DFT results

[EAM (force field)] PtAg5 (P-3m1): Voigt–Reuss–Hill shear modulus = 36.83 GPa, E_VRH = 100.1 GPa, elastic stiffness coefficient c11 = 196.7 GPa, elastic stiffness coefficient c12 = 102.9 GPa, elastic stiffness coefficient c13 = 78.49 GPa, elastic stiffness coefficient c33 = 163.6 GPa